Compound	Symmetry	Functional	Formation energy [eV/atom]
ordered Hg0.4Cd0.4Zn0.2Te	I-4m2, tetragonal	r2SCAN+rVV10	-0.37
NaLiV2O6	C2/c	DFT-r2SCAN	-2.52